First-principles data

r2SCAN gives Cl substituting for Si at the Σ3 (112)[1-10] symmetric tilt grain boundary in fluorite CoSi2 (substituting for Si 1.0 Å from the boundary plane, one solute atom per 1.04 nm²) (remark: not checked against measurements) a segregation energy relative to a substitutional site in bulk CoSi₂ (negative = favorable segregation) of -0.59 eV.